Calculated properties

- bare TiN(100), reaction [C5H7N2]* + Ru(tmm)(CO)3 → [C5H7N2]Ru(tmm)(CO)2* + CO (Ru(tmm)(CO)3 = tricarbonyl(trimethylenemethane)ruthenium) at a full inhibitor layer of 1,3-dimethylimidazol-2-ylidene (bound by IMe → C5H7N2* + ½ H2; 3.4 per nm²), 1.78 nm² cell: r2SCAN+rVV10 (remark: not checked against measurements; from a constrained structure, not a true saddle; its electronic state is in doubt) surface reaction barrier starting from the adsorbed state 4.07 eV
- amorphous HfO2 with 6.7 OH per nm², carrying the product of Mo(cht)(CO)3 → Mo(cht)(CO)2* + CO, reaction Mo(cht)(CO)2* + H2 → MoH(cht)(CO)2* + H* (with that H on an atom that held the fragment, with further changes of bonds), 1.19 nm² cell: rev-vdW-DF2//r2SCAN+rVV10 (remark: not checked against measurements; one patch of a glass that a learned potential made; other bonds change too; the precursor's own reaction is doubtful; the reference surface relaxed to a lower form; the saddle may be that of another motion; the surface rearranged as it relaxed) surface reaction barrier starting from the adsorbed state 0.88 eV, TS energy relative to separated reactants 0.78 eV